The etch step (*O)3Si(CH3) + HF(g) + HF(g) → (*O)2SiF(CH3) + *OH + HF(g) (HF breaking the Si-O back bond, with a second HF as the proton's relay) on a-SiO₂ with Si-CH₃ species at an areal density of 4.1 nm⁻² (at the silicon atom originally bound to oxygen at 1.61, 1.64 and 1.66 Å and to carbon at 1.84 Å, with the 1.66 Å bond being cleaved, 1.45 nm² slab model) was studied in r²SCAN+rVV10 (remark: may include the release of crowding strain; one patch of a glass that a learned potential made; one site of one small amorphous model), where its top of the slab's occupied states relative to vacuum at the end of the step, with any evolved gas removed equals -7.00 eV, its lowest unoccupied energy level of the slab relative to vacuum after the reaction step and removal of any gaseous product equals -1.05 eV and its outward surface dipole change per cell from before to after the step, with any gas-phase product removed equals 0.05 e Å.
Within r²SCAN+rVV10, bare Si(100), with buckled dimers (p(2×2)) (1.18 nm² cell) is found to have a highest occupied state of the slab relative to the vacuum level of -5.34 eV and a slab E_C relative to the vacuum level of -4.99 eV.